DFT results

| formula | system | method | remark | result |
|---|---|---|---|---|
| adsorbate-free Ru(0001) | surface Ru atom (bonded to 9 Ru, and to S of the adsorbate; level with the adsorbate-free surface's top heavy atom) beside intact adsorbed thiophene, surface concentration Γ = 0.99 nm⁻² | PBEsol ΔSCF on r2SCAN+rVV10 geometries | its lab check passed, but had no case like this; at best metastable, as a reacted form is lower | Ru 3d5/2 BE (vs. E_F, one-point calibration to experiment) 279.73 eV; Ru 3d5/2 relative binding energy (substrate line set to zero) -0.27 eV |
| clean (110) surface of RuAl | surface Ru atom (bonded to 6 Al and 4 Ru, and to O of the adsorbate; 0.1 Å above the adsorbate-free surface's top heavy atom) beside intact adsorbed SOCl2, surface concentration Γ = 1.00 nm⁻² | r2SCAN ΔSCF on r2SCAN+rVV10 geometries | its lab check passed, but had no case like this; partly dissociated, with a bond stretched by over 18%; its calibration, in a metal, may not carry over; at best metastable, as a reacted form is lower | Ru 3d5/2 BE (vs. E_F, one-point calibration to experiment) 278.89 eV |
| bare Mo(110) | Ru atom (bonded to 6 C, and to 4 Mo of the surface) of intact adsorbed Ru(EtCp)2, coverage 0.89 per nm² | RPBE ΔSCF on r2SCAN+rVV10 geometries | its lab check passed, but had no case like this; partly dissociated, with a bond stretched by over 18%; its calibration, in a metal, may not carry over; less sure for a transition metal in a compound | Ru 3d5/2 BE (vs. E_F, one-point calibration to experiment) 279.66 eV |